Computed values

We ran r2SCAN on orthorhombic Pca2₁ HfO2 (+1% biaxially strained (001) film, homogeneous polarization reversal along the T-phase path) (remark: the same calculation in r2SCAN+rVV10 missed its lab check; real films switch at far lower fields) and found that its intrinsic switching field from the maximum slope of the energy path, forward is 18.0 MV/cm and its backward intrinsic coercive field (maximum-slope estimate from the switching path) is 17.7 MV/cm.

When wurtzite GaN with Ca on 6.25% of the cation sites and compensating vacancies on 2.08% of the N sites (zero stress, single Ga45Ca3N47 SQS, homogeneous polarization switching via the nonpolar h-BN-like phase) is calculated with r2SCAN+rVV10 (remark: this method missed its lab check; real films switch at far lower fields), the intrinsic switching field from the maximum slope of the energy path, forward is 40.5 MV/cm and the backward intrinsic coercive field (maximum-slope estimate from the switching path) is 40.4 MV/cm.

We ran LDA on wurtzite AlN with B on 16.7% of the cation sites ((0001) film at -1% biaxial strain, one quasi-random Al40B8N48 cell, uniform polarization reversal through the layered hexagonal structure) (remark: the same calculation in r2SCAN+rVV10 missed its lab check; real films switch at far lower fields) and found that its intrinsic switching field from the maximum slope of the energy path, forward is 42.1 MV/cm and its backward intrinsic coercive field (maximum-slope estimate from the switching path) is 41.6 MV/cm.

We ran r2SCAN on polar orthorhombic (Pca21) Hf0.5Zr0.5O2 with Gd on 6.25% of the cation sites and compensating vacancies on 1.56% of the O sites ((111) film at +3% biaxial strain, one quasi-random Hf15Zr15Gd2O63 cell, uniform polarization reversal through the tetragonal structure) (remark: the same calculation in r2SCAN+rVV10 missed its lab check; real films switch at far lower fields) and found that its intrinsic switching field from the maximum slope of the energy path, forward is 13.9 MV/cm and its backward intrinsic coercive field (maximum-slope estimate from the switching path) is 1.7 MV/cm.